Calculated properties

| crystal | case | functional | remark | O 1s core-level shift (CLS) from the mean O binding energy in the pristine film [eV] |
|---|---|---|---|---|
| amorphous gallium-zinc oxide (5:1 Ga:Zn) | O atom (neighbours Ga at 1.85 Å (which has 4 O), Ga at 1.90 Å (4 O), Ga at 1.91 Å (5 O); 2.31 Å from the defect) at an O vacancy with one H 2.1 Å away (charge -1; as H on metal; the missing O was bonded to 3 Ga; the metals nearest to the vacant site are Ga at 1.5 Å, Ga at 1.7 Å, Ga at 2.5 Å, Ga at 3.5 Å and Zn at 3.5 Å) | HSE06 ΔSCF on r2SCAN geometries | not checked against measurements; a learned potential made the glass; metals trap two of the electrons; without the cell's charged background, about 0.2 eV higher per unit of positive charge | -0.59 |